## free-standing Hf$_{0.5}$Zr$_{0.5}$O$_{2}$ slab (parent phase: polar orthorhombic Pca21, orientation: (101), cation layers: 4), P ∥ c, alternating Hf/Zr planes, unpassivated
r²SCAN+rVV10 results
remark: not checked against measurements; the k-mesh can miss a band edge
ionization energy at the positive polar face: 5.35 eV
ionization potential (IP) of the negative polar face: 6.29 eV
E$_{vac}$ − E$_{CBM}$ at the positive polar face: 1.88 eV
electron affinity χ of the negatively poled surface: 2.83 eV
calculated electronic band gap (counting any surface states): 3.5 eV

## isolated GaN(11$\bar{2}$0) slab of 10 cation planes built from the P6_3mc wurtzite phase, +2% in-plane biaxial strain, unpassivated
r²SCAN+rVV10 results
remark: the same calculation in HSE06 missed its lab check; the k-mesh can miss a band edge
bulk-referenced ionization potential (average of the two surfaces): 5.99 eV

## a free-standing (011) film of 6 cation layers cut from polar orthorhombic (Pca21) HfO2, polar axis c, with 3 H2O taken up on each face and 1 × (H⁺ taken off on the positive face and H⁺ added on the negative face) per 37 Å² cell
r²SCAN+rVV10 results
remark: not checked against measurements; some molecules are loosely bound and turn easily; sensitive to the arrangement of H; the k-mesh can miss a band edge
ionization energy at the positive polar face: 6.49 eV
ionization potential (IP) of the negative polar face: 6.69 eV
E$_{vac}$ − E$_{CBM}$ at the positive polar face: 1.37 eV
electron affinity χ of the negatively poled surface: 1.58 eV
calculated electronic band gap (counting any surface states): 5.1 eV

## antipolar o-ZrO$_{2}$ (100) film (Pbca, freestanding, 6 cation layers thick), -1.5% biaxially strained bare slab, indexed to a 10.1 × 5.3 × 5.1 Å cell
r²SCAN+rVV10 results
remark: the same calculation in HSE06 missed its lab check; the k-mesh can miss a band edge
bulk-referenced ionization potential (average of the two surfaces): 7.64 eV